DFT results

Formula  Space group  Theory  ΔE (vs. P-62m phase) [meV atom⁻¹]
tetragonal Ti2Ge  I4/mcm, No. 140  MACE-MPA-0 (machine-learned potential)  67.91